{"formula": "Rb2SeBr6", "sg": "Fm-3m", "case": "at the lattice parameters of Rb2SeCl6", "xc": "PET-MAD-S 1.6 (machine-learned potential)", "B0 [GPa]": 36}
{"formula": "Pb3SnMgTe5", "sg": "R3m", "xc": "r2SCAN meta-GGA", "volume per atom [Å3/atom]": 33}
{"formula": "Cs3ScF6", "sg": "Fm-3m", "xc": "SCAN+rVV10", "volume per atom [Å3/atom]": 22}
{"formula": "Mg3Pt2Sn2", "sg": "R-3m", "xc": "r2SCAN meta-GGA", "formation energy from the elements [eV atom⁻¹]": -0.6}
{"formula": "BaLi2Si", "sg": "P63/mmc", "xc": "DFT (PBEsol)", "electronic DOS in a window of about ±0.2 eV centered on the Fermi energy [states/eV per atom]": 0.304}
{"formula": "TiTa2SnS8", "sg": "P2/m", "xc": "HSE06+D3(BJ)", "formation energy from the elements [eV atom⁻¹]": -1.1}
{"formula": "Mg3Hg2STe4", "sg": "R3m", "case": "ε_[1-100] = +1%, uniaxial", "xc": "DFT (PBEsol)", "calculated Eg [eV]": 0.3}
{"formula": "PbCu3InS4", "sg": "Ama2", "xc": "r2SCAN meta-GGA", "formation energy from the elements [eV atom⁻¹]": -0.5}